| formula | symmetry | case | theory | remark | result |
|---|---|---|---|---|---|
| La$_2$Cu$_2$I | P$\bar{6}$m2 | - | DFT (PBEsol) | - | ξ$_{clean}$ 352 nm; product λ⟨ω²⟩ of EPC constant and mean square phonon frequency 60 meV²; intrinsic London penetration depth 89 nm; ω$_{log}$ 7.6 meV |
| BeWO$_4$ | F$\bar{4}$3m | - | r2SCAN meta-GGA | without LO-TO splitting | highest Γ-point phonon frequency 1096 1/cm |
| Cs$_4$NaGaO$_4$ | I222 | - | r2SCAN meta-GGA | - | density ρ 5.02 g/cm^3; energy above the lowest-energy combination of other phases 12 meV atom⁻¹; cohesive energy per atom 3.36 eV atom⁻¹ |
| Co$_3$InSnS$_2$ | R$\bar{3}$m | - | r²SCAN+rVV10 | - | E$_f$ -0.4 eV atom⁻¹ |
| Mo$_2$Pb$_9$S$_4$ | P$\bar{3}$m1 | - | r²SCAN+rVV10 | - | E$_f$ -0.3 eV atom⁻¹ |
| AcRhSi | P4/nmm | - | r2SCAN meta-GGA | - | E$_f$ -0.9 eV atom⁻¹ |
| InAsTe$_2$ | R$\bar{3}$m | - | HSE06+D3 | - | magnetic moment per atom 0.0 μB/atom |
| HgAl$_2$Te$_4$ | I$\bar{4}$ | - | HSE06 with spin-orbit coupling | - | theoretical bandgap 1.7 eV |
| CaIn$_2$As$_2$ | P6$_3$/mmc | - | r²SCAN+rVV10 | - | highest hole effective mass in any crystal direction 0.694 m_0; VB1–VB2 splitting at the VBM 0.95 eV; mean effective mass m* of the heavier charge carrier 0.13 m_0; electron vs. hole anisotropy contrast 4.7 |
| CaCu$_2$Ga$_2$ | I4/mmm | - | DFT (PBEsol) | - | mean atomic volume 17 Å³/atom |
| BaSrTiO$_4$ | I4mm | - | a calculation of effective masses (r²SCAN on HSE06's structure, without spin-orbit coupling) | - | highest hole effective mass in any crystal direction 2.52 m_0; VB1–VB2 splitting at the VBM 0.54 eV; minimum energy separation to the next conduction band for states near the CBM 0.83 eV; smallest separation ΔE$_{min}$ to the next band for near-edge hole states 0.04 eV |
| BaGa$_2$Se$_4$ | I422 | - | r²SCAN+rVV10 | - | magnetic moment per atom 0.0 μB/atom |
| Ba$_3$Ge$_2$O$_4$Te$_3$ | R3m | - | an independent-particle absorption spectrum (r²SCAN, shifted to HSE06's gap) | - | birefringence at 589 nm 0.191; index of refraction at 589 nm 2.36; theoretical absorption onset offset E$_{onset}$ − E$_g$ 0.55 eV |
| Zn$_2$SeBr$_2$ | I$\bar{4}$m2 | - | HSE06+D3 | - | theoretical lowest direct bandgap 3.48 eV; density ρ 4.76 g/cm^3; energy above the lowest-energy combination of other phases 10 meV atom⁻¹ |
| Na$_2$MgH$_4$ | Cmce | - | r²SCAN+rVV10 | - | density ρ 1.47 g/cm^3; cohesive energy per atom 2.22 eV atom⁻¹ |
| fluorite-type MgF2 | Fm-3m | - | r2SCAN meta-GGA | - | magnetic moment per atom 0.0 μB/atom |
| NaMgAlF$_6$ | Imma | - | r²SCAN, of the electrons alone, at long wavelengths | - | refractive index n 1.312; refractive index anisotropy (Δn) 0.005 |
| Nb$_4$Re$_3$Sn | Im$\bar{3}$m | - | r2SCAN meta-GGA | - | magnetic moment per atom 0.0 μB/atom |
| BaGa$_2$SnSe$_6$ | P1 | - | r2SCAN meta-GGA | - | lowest optical phonon frequency ω$_{opt}$(Γ) 39 1/cm; maximum zone-center phonon frequency without the nonanalytic correction 266 1/cm |
| TlAuBr$_4$ | C2/c | - | r²SCAN+rVV10 | - | magnetic moment per atom 0.0 μB/atom |
| Al(N$_3$)Cl$_2$ | C2/m | - | r²SCAN+rVV10 | - | mean atomic volume 17 Å³/atom |
| FeNiP$_4$ | P2$_1$/c | no spin | r²SCAN+rVV10 | - | mean atomic volume 13 Å³/atom |
| MnWN$_2$ | R3m | - | r2SCAN meta-GGA | - | largest atom-resolved magnetic moment 3.90 μ_B; saturation magnetisation μ_0M_s 0.00 T; magnetic energy difference ΔE = E$_{other}$ − E$_{FM}$ (lowest-energy other order) -214 meV per magnetic atom |
| LiSc$_2$O$_3$ | Immm | - | r²SCAN, from the optical spectrum | - | plasma frequency of the conduction electrons 4.32 eV |